| Formula | Symmetry | Method | Remark | Heat of formation [eV per atom] |
|---|---|---|---|---|
| NiTiAl₂ | P3m1, trigonal | r2SCAN | - | -0.17 |
| indium phosphate (InPO₄) | I4̄, tetragonal | PBEsol | - | -2.02 |
| LiHg₂TlSeS₃ | Cm, monoclinic | PBEsol | - | -0.42 |
| Sn₅C₄Ge | I4̄, tetragonal | optB88-vdW | doubtful: it includes the strain energy of another functional's geometry | 0.71 |
| Al₂C | P6₃/mmc, hexagonal | r2SCAN+SOC | - | -0.11 |
| RbNaZnO₂ | C2/m, monoclinic | PBEsol | - | -1.30 |
| YZrAg₄ | Cmmm, orthorhombic | PBEsol | - | -0.21 |
| Au₂SnSb | R3̄m, rhombohedral | MS-PBEl | - | -0.15 |
| ZrHf₂TaN₄ | P2/m, monoclinic | HSE06 | doubtful: it includes the strain energy of another functional's geometry | -1.58 |
| HfZr₃N₄ | Pm3̄m, cubic | LDA | doubtful: it includes the strain energy of another functional's geometry | -2.18 |
| SnGe₇Si₄ | P3m1, trigonal | PET-MAD-S 1.6 (machine-learned potential) | - | 0.07 |
| BaSrMg₄As₄ | C2/m, monoclinic | WC | - | -1.03 |
| CuPdZnGa | F-43m | MACE-MPA-0 (machine-learned potential) | - | -0.33 |
| Ti2AgNiAl2 | P-6m2 | PBEsol | - | -0.33 |
| La₃Tl₃S₃Te₂Se | Cm, monoclinic | r2SCAN+SOC | - | -1.57 |
| HfNbV2C4 | Pmm2 | HSE06 | - | -0.61 |
| TiMoC | R-3m | SevenNet-0 (machine-learned potential) | - | -0.53 |
| AlSc₂In₃N₆ | P3m1, trigonal | r2SCAN | - | -0.85 |
| TeOBr₂I₂ | C2/m, monoclinic | r2SCAN | doubtful: it includes the strain energy of another functional's geometry | -0.33 |
| MgB₂S₄ | I4/m, tetragonal | LDA | - | -0.75 |
| indium suboxide (In₂O) | P6₃mc, hexagonal | optB86b-vdW | doubtful: it includes the strain energy of another functional's geometry | -0.77 |
| In₂Ga₂P₃Sb | R3m, rhombohedral | LDA | doubtful: it includes the strain energy of another functional's geometry | -0.21 |
| Mg₄ZnAl | I422, tetragonal | PBEsol | - | -0.02 |
| RbLiI₂ | Cmcm, orthorhombic | HSE06 | - | -1.56 |